{"compound": "Ca3Mg4In4", "space_group": "Immm, no. 71", "method": "phonons alone in r2SCAN, at 300 K", "electron mean free path λ at room temperature (r2SCAN, with any SOC correction) [nm]": 6.9, "intrinsic (phonon-limited) resistivity ρ_e-ph at room temperature (r²SCAN plus SOC correction, if any) [μΩ-cm]": 33.14}
{"compound": "TiCo3Ga2", "space_group": "P-3m1, no. 164", "method": "r2SCAN", "theoretical density [g/cm^3]": 8.33, "ΔE vs. competing phases [meV/atom]": 8, "cohesive energy [eV atom⁻¹]": 4.48, "density of states at the Fermi level [per eV per atom]": 0.25}
{"compound": "L11 NiCu", "method": "PBEsol", "theoretical density [g/cm^3]": 9.44, "ΔE vs. competing phases [meV/atom]": 11, "density of states at the Fermi level [per eV per atom]": 0.78}
{"compound": "CaTa2N4", "space_group": "Ama2, no. 40", "method": "r2SCAN", "E_f [eV atom⁻¹]": -1.40}
{"compound": "NaSbP2S6", "space_group": "P21, no. 4", "method": "HSE06", "calculated electronic band gap [eV]": 2.97}
{"compound": "ScZr2Sb", "space_group": "I-4, no. 82", "method": "r2SCAN", "cell volume per atom [Å^3/atom]": 23.3}
{"compound": "TiOF", "space_group": "P4/mmm, no. 123", "method": "r2SCAN", "remark": "the magnetic order is undecided", "magnetic moment per atom [Bohr magnetons per atom]": 0.00}
{"compound": "In3AsS3", "space_group": "Cm", "method": "r2SCAN+rVV10", "elastic shear modulus [GPa]": 15, "elastic modulus (E) [GPa]": 39}
{"compound": "PaVO5", "space_group": "Pbcm, no. 57", "system": "(031) surface", "method": "r2SCAN", "E_vac − E_VBM [eV]": 7.14}
{"compound": "NaAlSe2", "space_group": "I4/mcm, no. 140", "method": "r2SCAN", "theoretical density [g/cm^3]": 3.73, "ΔE vs. competing phases [meV/atom]": 24, "cohesive energy [eV atom⁻¹]": 3.64}
{"compound": "1:2 ordered perovskite Ba3MgTa2O9", "method": "r2SCAN", "lattice contribution to the thermal conductivity at room temperature, maximized over direction (Boltzmann equation, r2SCAN functional) [W/(m K)]": 6.37}
{"compound": "GeS2", "space_group": "P42/nmc", "method": "r2SCAN+D4", "κ_L along a at room temperature (BTE, r2SCAN) [W/(m K)]": 38.86, "BTE-calculated b-direction phonon thermal conductivity κ_ph at room temperature in r2SCAN [W/(m K)]": 38.86, "c-axis lattice thermal conductivity at room temperature from the Boltzmann transport equation with r2SCAN [W/(m K)]": 1.13, "4-phonon to total scattering rate ratio for heat-carrying modes (phonon BTE, r2SCAN, 300 K) [%]": 9.0, "κ-weighted median phonon MFP (r2SCAN, BTE, 300 K) [nm]": 55.9, "direction-averaged phonon thermal conductivity of the isotopically pure crystal at room temperature from the Boltzmann transport equation with r2SCAN [W/(m K)]": 27.77}
{"compound": "Ti4WC5", "space_group": "R-3m, no. 166", "method": "r2SCAN", "cell volume per atom [Å^3/atom]": 10.2}
{"compound": "K2PtC2", "space_group": "P-3m1", "method": "HSE06", "calculated minimum vertical gap between the valence and conduction bands [eV]": 1.69, "theoretical density [g/cm^3]": 4.09, "ΔE vs. competing phases [meV/atom]": -27}
{"compound": "TiBi2H", "space_group": "R3m, no. 160", "method": "optB86b-vdW", "magnetic moment per atom [Bohr magnetons per atom]": 0.00}
{"compound": "HfZr2O", "space_group": "Pnna, no. 52", "method": "r2SCAN+rVV10", "theoretical density [g/cm^3]": 8.87, "ΔE vs. competing phases [meV/atom]": 22, "cohesive energy [eV atom⁻¹]": 6.89, "density of states at the Fermi level [per eV per atom]": 0.42}
{"compound": "LuWO4", "space_group": "P2/c, no. 13", "method": "Meep, on r2SCAN+U with the gap of HSE06", "wire-grid extinction ratio (ER) at λ = 248 nm [dB]": 14.3, "transmittance of the wire-grid polariser at a wavelength of 248 nm [%]": 61}
{"compound": "Fe3GaSi2", "space_group": "P4/mmm, no. 123", "method": "r2SCAN", "theoretical density [g/cm^3]": 7.65, "ΔE vs. competing phases [meV/atom]": 80, "cohesive energy [eV atom⁻¹]": 4.51, "density of states at the Fermi level [per eV per atom]": 0.39}
{"compound": "MnPt12In3", "space_group": "Im-3m", "method": "r2SCAN", "largest site-resolved magnetic moment [μ_B]": 4.16, "saturation magnetization [T]": 0.23, "absolute spin polarisation at the Fermi level [%]": 6, "E(lowest non-FM order) − E(FM) [meV per magnetic atom]": 12}
{"compound": "Ni7PtSi8", "space_group": "P-1, no. 2", "method": "r2SCAN", "cell volume per atom [Å^3/atom]": 12.3}
{"compound": "BeAl2SiN4", "space_group": "I-42m, no. 121", "system": "(102) surface", "method": "r2SCAN+rVV10", "surface energy per unit area [J/m^2]": 2.80}
{"compound": "chalcopyrite MgSiAs2", "space_group": "I-42d, no. 122", "method": "TASK", "calculated min. direct gap minus E_g (TASK mGGA) [eV]": 0.00}
{"compound": "Hf4PdC3", "space_group": "P63/mmc, no. 194", "system": "temperature: 500", "method": "Boltzmann equation in r2SCAN", "average frequency-normalised phonon linewidth at 500 K (Boltzmann transport, r2SCAN) [%]": 2.26}
{"compound": "Ba8Ti3Nb4O24", "space_group": "P-3m1, no. 164", "method": "r2SCANh", "magnetic moment per atom [Bohr magnetons per atom]": 0.00}